Within DFT-HSE06, AsBi3Hg2Sn2 [C2] (remark: doubtful: it includes the strain energy of another functional's geometry) is found to have an energy of mixing from HgSnAs2 and HgSnBi2 in the I-42d structure of 7.099 meV/atom.